First-principles data

| compound | method | r_In–H (new bond in product 1) [angstrom] | Mayer bond order of the first product's new indium–hydrogen bond | q_Hirshfeld(In) in product 1 [e] | B-C distance (new bond, second product) [angstrom] | MBO(B–C) for the new bond in the second product | Hirshfeld charge at the B center of the second product [e] |
|---|---|---|---|---|---|---|---|
| exchange reaction InH(CH₃)₂(g) + BH₃(g) → InH₂(CH₃)(g) + BH₂CH₃(g) | ωB97X-D3(BJ) | 1.73 | 0.94 | 0.50 | 1.56 | 1.16 | 0.18 |